Calculated properties

| crystal | space group | case | method | strongest infrared line between 780 and 1250 cm⁻¹ [cm⁻¹] | strength of the strongest infrared line between 780 and 1250 cm⁻¹ [km/mol per formula unit] | strength per volume of all the infrared lines between 780 and 1250 cm⁻¹ [km/mol per Å³] | share of the strongest infrared line between 780 and 1250 cm⁻¹ in the strength of all [%] | highest vibration at Γ, without the longitudinal shift [cm⁻¹] |
|---|---|---|---|---|---|---|---|---|
| SmBiV2O8 (samarium bismuth vanadium oxide) | I-4m2, No. 119 | window: 780 1250 | r2SCAN | 792 | 4292 | 29.14 | 31 | 893 |